BiSbTe₃ in #160 by DFT (r2SCAN) (remark: doubtful: it includes the strain energy of another functional's geometry) → formation energy from the elements -0.18 eV/atom
WVS₄ in #59 by optB88-vdW → average DOS within approximately ±0.4 eV of the Fermi level 0.453 states/eV per atom
potassium ozonide (KO₃) in I4/mcm, rubidium replacing potassium (site 2 of 2), 1 out of 8 by DFT (PBE) → unit-cell edge length a 8.886 Å, c-axis lattice parameter 7.231 Å, average distance from the impurity site to the 8 nearest atoms 3.003 Å, change in cell volume per atom 2.209 %
Ge5SSeTe3 in Cm, (010) surface, 6.2 Å film by DFT (PBE) → electron affinity χ 4.25 eV